Q: What does an NMR calculation (GIPAW in r2SCAN-L) give for LiBeP in P4/nmm (element: P)?
A: The largest span of ³¹P's shielding is 100 ppm.

Q: What does an NMR calculation (GIPAW in r2SCAN-L) give for tetragonal lithium beryllium phosphide Li$_2$Be$_5$P$_4$ in P-42m (element: P)?
A: The largest span of ³¹P's shielding is 102 ppm.